Calculated properties

Formula & Space group & System & Theory & Remark & Result & experimental value \\
\hline
AlLi$_3$P$_2$ & Ibam & - & HSE & - & formation energy from the elements -0.8 eV atom⁻¹ & - \\
HgSSe$_2$TeZn$_3$ & Pm & - & HSE & - & formation energy from the elements -0.6 eV atom⁻¹ & - \\
C$_3$SiTaTi & P3m1 & - & GGA-PBEsol & - & DOS near E$_F$ (about ±0.2 eV) 0.495 states/eV per atom; Voigt–Reuss–Hill shear modulus 65.42 GPa; Young's modulus (Voigt–Reuss–Hill average) 176.6 GPa; elastic tensor component C$_{11}$ 334.9 GPa; elastic tensor component C$_{12}$ 125.6 GPa; elastic tensor component C$_{13}$ 123.0 GPa & - \\
TaMoPt2 & Pmmm & - & r²SCAN & - & DOS near E$_F$ (about ±0.2 eV) 0.696 states/eV per atom; mean magnitude of the group velocity on the Fermi surface 3.849 10⁵ m/s; ħω_p (directional average) 5.121 eV; orientationally averaged ρλ figure of merit 10.32 10⁻¹⁶ Ω m² & - \\
RuGa2 & P4/mmm & - & HISS & - & theoretical band-gap energy 0.0 eV & RuGa2 (Fddd): optical gap 0.85 eV (300 K, direct) \\
MgNb2B6 & P6/mmm & - & vdW-DF-cx & - & DOS near E$_F$ (about ±0.2 eV) 0.164 states/eV per atom & - \\
ordered Ba$_{0.25}$Sr$_{0.75}$O & Pm$\bar{3}$m & (001) in-plane biaxial strain of +1% & optB88-vdW & - & ΔE vs. the undeformed cell 2.081 meV per atom; average in-plane stress (σ$_{xx}$ + σ$_{yy}$)/2 (tensile > 0) 1.713 GPa & - \\
Ag$_2$CuMo$_2$ & I4mm & [001] axis strained uniaxially by +2.4% & GGA-PBEsol & - & lowest ω$_{opt}$(Γ) (< 0 if imaginary) 75.16 cm⁻¹ & - \\
Al$_2$BiSbTe$_4$ & P2/m & - & PET-OMAD-S (machine-learned potential) & - & formation energy from the elements -0.1 eV atom⁻¹ & - \\
Li$_2$PdSb & F$\bar{4}$3m & - & SCAN & - & formation energy from the elements -0.7 eV atom⁻¹ & - \\
Cs$_2$CuF$_6$K double perovskite & - & - & r2SCAN+rVV10 & - & magnetic moment per atom 0.2 μ_B/atom & - \\
BrC$_4$IK$_2$N$_4$ & C2/m & - & r²SCAN & - & formation energy from the elements 0.0 eV atom⁻¹ & - \\
AsB$_4$P$_2$Sb & P3m1 & - & GGA-PBEsol & - & Debye temperature Θ$_D$ from the average sound velocity 716.3 K & - \\
CuMgSr & P4/nmm & - & PET-OMAD-S (machine-learned potential) & - & formation energy from the elements 0.0 eV atom⁻¹ & - \\
ordered CdS$_{0.6}$Te$_{0.4}$ & I$\bar{4}$m2 & [001] axis strained uniaxially by -2.25% & GGA-PBEsol & without LO-TO splitting & top zone-centre optical mode 271 cm⁻¹ & - \\
C$_3$Mo$_3$NbTa$_2$ & P3m1 & - & HSE & - & DOS near E$_F$ (about ±0.2 eV) 0.291 states/eV per atom & - \\